When Ta2AuAl in Pmmm is calculated with r2SCAN, the mean Bader basin volume (Ta) is 17.1 Å³, the mean Bader basin volume (Au) is 22.2 Å³ and the mean Bader basin volume (Al) is 11.1 Å³.
We ran r2SCAN+rVV10 on Co2La6Rh in P-31m and found that its mean Bader basin volume (La) is 33.7 Å³, its mean Bader basin volume (Co) is 24.4 Å³ and its mean Bader basin volume (Rh) is 30.5 Å³.
When Ba2InGa3Al4 in P-4m2 is calculated with r2SCAN, the mean Bader basin volume (Ba) is 26.7 Å³, the mean Bader basin volume (In) is 29.2 Å³, the mean Bader basin volume (Ga) is 28.4 Å³ and the mean Bader basin volume (Al) is 17.1 Å³.
We ran r2SCAN on IrLaPtSn2 in P4/nmm and found that its mean Bader basin volume (La) is 22.6 Å³, its mean Bader basin volume (Ir) is 26.5 Å³, its mean Bader basin volume (Pt) is 24.4 Å³ and its mean Bader basin volume (Sn) is 19.4 Å³.